rSCAN gives a Pb-on-Al substitution in wurtzite aluminium phosphide (P6_3mc, #186) (1 out of 18) (remark: doubtful: it includes the strain energy of another functional's geometry) a substitution energy of 2.8 eV.

LDA gives rhombohedral SnSb2Te4 (R-3m, #166) a calculated min. direct gap of 0.206 eV.

PBEsol predicts that trigonal VWTa2P4 (P3m1, #156) has a DOS within ~0.4 eV of EF of 0.315 states/eV per atom.

r2SCAN predicts that the tetragonal barium tungstate(1 1 0) surface (I4_1/amd, #141) (8.5 Å slab) has an IP of 7.4 eV.

r2SCAN predicts that the tetragonal Ti2CN(1 1 0) surface (P4/mmm, #123) (6.4 Å slab) has a DOS within ~0.2 eV of EF of 0.294 states/eV per atom.

Measurements on HfC (Fm-3m) find a work function of 3.47 eV (298 K). PBEsol gives the NaCl-type hafnium monocarbide(0 0 1) surface (16.3 Å slab) an electron work function of 4.2 eV.

PBE0@PBE gives orthorhombic AlGaInAs3 (Imm2, #44) a calculated min. direct gap of 1.615 eV.

revPBE predicts that a Bi-on-Te substitution (site 2 of 4) in orthorhombic Sn4PbSeTe4 (Fmm2, #42) (1 out of 12) has a calculated ε(lowest unoccupied) − ε(highest occupied) of 0.000 eV.